| compound | symmetry | functional | result |
|---|---|---|---|
| orthorhombic platinum dialuminide (PtAl2) | Pnma | r2SCAN | Pt 5d PDOS at EF (states/eV/Pt atom) 0.17; Al 3p PDOS at EF (states/eV/Al atom) 0.20 |
| hexagonal Zn3RbF9 | P6/mmm | r2SCAN | Zn 3d PDOS at EF (states/eV/Zn atom) 0.49; F 2p PDOS at EF (states/eV/F atom) 0.35 |
| Rh2PtGe | Cmcm | r2SCAN | Rh 4d PDOS at EF (states/eV/Rh atom) 1.04; Pt 5d PDOS at EF (states/eV/Pt atom) 0.79; Ge 4s PDOS at EF (states/eV/Ge atom) 0.039; Ge 4p PDOS at EF (states/eV/Ge atom) 0.13 |
| monoclinic La6PTe3S2 | C2/m | r²SCAN+rVV10 | La 5d PDOS at EF (states/eV/La atom) 0.56; La 4f PDOS at EF (states/eV/La atom) 0.10; P 3p PDOS at EF (states/eV/P atom) 0.049; Te 5s PDOS at EF (states/eV/Te atom) 0.002; Te 5p PDOS at EF (states/eV/Te atom) 0.058; S 3p PDOS at EF (states/eV/S atom) 0.032 |
| orthorhombic MnDySi | Pnma | r2SCAN | Dy 5d PDOS at EF (states/eV/Dy atom) 1.00; Mn 3d PDOS at EF (states/eV/Mn atom) 0.77; Si 3p PDOS at EF (states/eV/Si atom) 0.15 |
| tetragonal PtLa5Se4 | I4/mmm | r²SCAN+rVV10 | La 5d PDOS at EF (states/eV/La atom) 0.83; La 4f PDOS at EF (states/eV/La atom) 0.13; Pt 5d PDOS at EF (states/eV/Pt atom) 0.14; Se 4p PDOS at EF (states/eV/Se atom) 0.048 |
| Ir2In3 | Immm | r2SCAN | Ir 5d PDOS at EF (states/eV/Ir atom) 0.49; In 5s PDOS at EF (states/eV/In atom) 0.057; In 5p PDOS at EF (states/eV/In atom) 0.23 |
| SrRhSn5 | P4/mmm | r2SCAN | Sr 4d PDOS at EF (states/eV/Sr atom) 0.12; Rh 4d PDOS at EF (states/eV/Rh atom) 0.33; Sn 5s PDOS at EF (states/eV/Sn atom) 0.053; Sn 5p PDOS at EF (states/eV/Sn atom) 0.23 |
| tetragonal AlZrRh2 | I4/mmm | r2SCAN | Rh 4d PDOS at EF (states/eV/Rh atom) 0.27; Zr 4d PDOS at EF (states/eV/Zr atom) 0.30; Al 3p PDOS at EF (states/eV/Al atom) 0.22 |
| monoclinic Mo2Tm2C3 | C2/m | r2SCAN | Tm 5d PDOS at EF (states/eV/Tm atom) 0.31; Mo 4d PDOS at EF (states/eV/Mo atom) 0.61; C 2p PDOS at EF (states/eV/C atom) 0.12 |
| Ca2Pt3Al9 | C2/c | r2SCAN | Ca 3d PDOS at EF (states/eV/Ca atom) 0.24; Pt 5d PDOS at EF (states/eV/Pt atom) 0.067; Al 3p PDOS at EF (states/eV/Al atom) 0.12 |
| orthorhombic Ga2NiTm | Cmcm | r2SCAN | Tm 5d PDOS at EF (states/eV/Tm atom) 0.52; Ni 3d PDOS at EF (states/eV/Ni atom) 0.29; Ga 4s PDOS at EF (states/eV/Ga atom) 0.021; Ga 4p PDOS at EF (states/eV/Ga atom) 0.22 |
| TiRu3O8 | Immm | r2SCAN | Ti 3d PDOS at EF (states/eV/Ti atom) 0.060; Ru 4d PDOS at EF (states/eV/Ru atom) 0.58; O 2p PDOS at EF (states/eV/O atom) 0.084 |
| monoclinic Ir6Zr5Sc | C2/m | r2SCAN | Sc 3d PDOS at EF (states/eV/Sc atom) 0.27; Zr 4d PDOS at EF (states/eV/Zr atom) 0.69; Ir 5d PDOS at EF (states/eV/Ir atom) 0.41 |
| tetragonal ordered NiPdSn0.5Si0.5 | P4mm | r2SCAN | Ni 3d PDOS at EF (states/eV/Ni atom) 0.22; Pd 4d PDOS at EF (states/eV/Pd atom) 0.084; Sn 5s PDOS at EF (states/eV/Sn atom) 0.031; Sn 5p PDOS at EF (states/eV/Sn atom) 0.18; Si 3p PDOS at EF (states/eV/Si atom) 0.20 |
| monoclinic SnIn6Zn | C2/m | r2SCAN | Zn 3d PDOS at EF (states/eV/Zn atom) 0.008; In 5s PDOS at EF (states/eV/In atom) 0.12; In 5p PDOS at EF (states/eV/In atom) 0.31; Sn 5s PDOS at EF (states/eV/Sn atom) 0.083; Sn 5p PDOS at EF (states/eV/Sn atom) 0.56 |
| orthorhombic Zn3Au9Ca2 | C222 | r2SCAN | Ca 3d PDOS at EF (states/eV/Ca atom) 0.33; Au 5d PDOS at EF (states/eV/Au atom) 0.054; Zn 3d PDOS at EF (states/eV/Zn atom) 0.006 |
| orthorhombic Ga2NiY5 | Pbam | r2SCAN | Y 4d PDOS at EF (states/eV/Y atom) 0.81; Ni 3d PDOS at EF (states/eV/Ni atom) 0.29; Ga 4s PDOS at EF (states/eV/Ga atom) 0.018; Ga 4p PDOS at EF (states/eV/Ga atom) 0.58 |
| orthorhombic Al5Au3Y2 | Ibam | r2SCAN | Y 4d PDOS at EF (states/eV/Y atom) 0.71; Au 5d PDOS at EF (states/eV/Au atom) 0.077; Al 3p PDOS at EF (states/eV/Al atom) 0.28 |
| rhombohedral Pd3Te2 | R32 | r2SCAN | Pd 4d PDOS at EF (states/eV/Pd atom) 0.26; Te 5s PDOS at EF (states/eV/Te atom) 0.038; Te 5p PDOS at EF (states/eV/Te atom) 0.36 |
| hexagonal Ag4Sc3Ge2 | P-62m | r2SCAN | Sc 3d PDOS at EF (states/eV/Sc atom) 0.64; Ag 4d PDOS at EF (states/eV/Ag atom) 0.053; Ge 4s PDOS at EF (states/eV/Ge atom) 0.018; Ge 4p PDOS at EF (states/eV/Ge atom) 0.20 |
| BaMg3Ag2 | P6/mmm | r2SCAN | Ba 5d PDOS at EF (states/eV/Ba atom) 1.03; Ag 4d PDOS at EF (states/eV/Ag atom) 0.027 |
| YSc3Hf | Pmma | r2SCAN | Y 4d PDOS at EF (states/eV/Y atom) 0.97; Sc 3d PDOS at EF (states/eV/Sc atom) 1.06; Hf 5d PDOS at EF (states/eV/Hf atom) 1.16 |
| orthorhombic Cu2Pd2Ce2LaSi4 | Immm | r2SCAN | Si 3p PDOS at EF (states/eV/Si atom) 0.49 |